crystal & symmetry & system & functional & remark & result & experimental value \\
\hline
hexagonal FeInO$_{3}$ & P6$_{3}$/mmc & - & r2SCAN+U (on a learned potential's structures, which DFT didn't relax again where its forces were small, with any size correction from that potential's own relaxations) & here with no correction for the supercell's size & activation energy for oxygen migration by the vacancy mechanism along the most favourable path 1.27 eV & - \\
LuAl$_{7}$Si$_{16}$O$_{40}$(O$_{2}$)$_{4}$ & P1 & - & r2SCAN+rVV10 & - & G 36 GPa; elastic modulus 91 GPa & - \\
SrIn$_{2}$As$_{2}$ & P6$_{3}$/mmc & - & r2SCAN+rVV10 & - & net magnetic moment μ 0.00 Bohr magnetons per atom & - \\
Mg$_{7}$Au$_{2}$In & I4/mmm & (001)-oriented surface & r2SCAN meta-GGA & - & surface energy γ 0.84 J m⁻² & - \\
monoclinic InVO4 & C2/m & - & r2SCAN meta-GGA & - & mass density 4.60 g/cc; energy above the lowest-energy combination of other phases 24 meV atom⁻¹; atomisation energy per atom 5.33 eV per atom & InVO4 (phase not stated): density = 4.61 g/cm³ (crystalline phase) \\
Ag8Hg4Ge3TaTe8S8 & C2 & - & r2SCAN+rVV10 & - & formation energy per atom -0.19 eV per atom & - \\
Al$_{2}$SiTe & I$\bar{4}$2d & cadmium substituting for aluminum (Cd$_{\mathrm{Al}}$) & r2SCAN, against HSE06's band edges & - & defect acceptor level above the valence band edge 0.24 eV; depth of the deepest CTL from the closest band edge 0.24 eV & - \\
La$_{3}$SnO$_{6}$ & R$\bar{3}$ & - & HSE06 hybrid DFT & - & calculated minimum vertical gap between the valence and conduction bands 3.43 eV & - \\
TlNdS2 & R-3m & - & HSE06 hybrid DFT & 4f levels left out & calculated E$_{g}$ 2.17 eV & - \\
K2Hg2NiBr8 & C2/m & - & r2SCAN+rVV10 & - & mass density 5.11 g/cc; energy above the lowest-energy combination of other phases 46 meV atom⁻¹; atomisation energy per atom 2.53 eV per atom & - \\
HfTa$_{2}$N & P4/nmm & bromine at an interstitial site (Br$_{\mathrm{i}}$) & r2SCAN meta-GGA & - & ΔM$_{tot}$ of the cell on adding one Br atom 0.00 Bohr magnetons & - \\
Al$_{2}$GeTe & I$\bar{4}$2d & (110)-oriented surface & RPBE & - & DFT (RPBE) adsorption energy for H* 0.10 eV & - \\
CaNi3Zn2 & Cmmm & - & r2SCAN meta-GGA & - & K$_{0}$ 112 GPa & - \\
Ca$_{2}$BiO$_{2}$(AsO$_{4}$) & Cmc2$_{1}$ & - & r2SCAN meta-GGA & - & hole polaron level depth (ε$_{pol}$ − E$_{VBM}$) 1.24 eV; hole self-trapping energy 0.529 eV & - \\
TiW$_{3}$ & Fm$\bar{3}$m & - & r2SCAN meta-GGA & - & elongation of the Wulff polyhedron 1; flatness of the crystal's equilibrium form 1; Wulff-shape surface energy Σγ_hkl A$_{hkl}$/ΣA_hkl 3.17 J m⁻²; 5 nm particle formation energy 0.345 eV per atom; ECS sphericity 0.96 & - \\
ScZr$_{6}$N$_{8}$ & Fm$\bar{3}$m & dilute Al impurity & r2SCAN meta-GGA & - & aluminum heat of solution -1.84 eV; ΔH$_{sol}$(Al) at saturation 0.45 eV; lattice volume change per dissolved aluminum atom -4.3 Å3 & - \\
NdIO5 & C2/c & Cl on O's site & the study of a defect (r2SCAN, against HSE06's band edges) & - & defect formation enthalpy at mid-gap E$_{F}$ under the growth conditions most favourable to the defect 2.27 eV; defect formation energy E$_{f}$ (most stable site, E$_{F}$ at mid-gap, growth conditions favoring the defect) 2.27 eV & - \\
ZnCoSi$_{2}$O$_{6}$ & C2/c & - & r2SCAN+U & - & net magnetic moment μ 0.00 Bohr magnetons per atom & - \\
Cu$_{8}$ZnBe$_{15}$Ga$_{8}$Te$_{32}$ & P$\bar{4}$ & - & HSEsol & - & net magnetic moment μ 0.00 Bohr magnetons per atom & - \\
Ba$_{3}$SrMo$_{4}$O$_{16}$ & P1 & - & derived from HSE06, and from the study of self-trapping (r2SCAN, with the carrier's self-interaction removed), with any spin-orbit correction & - & calculated conduction band minimum relative to the small hole polaron level, with any spin-orbit correction to E$_{g}$ 3.53 eV & - \\
Th$_{2}$PdSi$_{3}$ & Fmmm & (111)-oriented surface & r2SCAN+rVV10 & - & vacuum work function 3.81 eV & - \\
ZrP$_{2}$O$_{7}$ & Pnnm & gap: HSE06, wavelength: 589, thickness: 500 & r2SCAN with independent particles and HSE06's gap & - & spread in the absorption edge across light polarizations 0.08 eV; absorption coefficient at 589 nm 0.00 per μm; theoretical maximum solar cell efficiency for a film 500 nm thick 0.0 %; electronic contribution to the relative permittivity at the independent-particle level 2.54; Abbe's number 48.6 & - \\
CaMgGe & Pnma & - & r2SCAN meta-GGA & - & calculated minimum vertical gap between the valence and conduction bands 0.28 eV & - \\
TeSe$_{2}$ & C2 & - & r2SCAN+rVV10 & - & volume per atom 28.8 Å³ per atom & - \\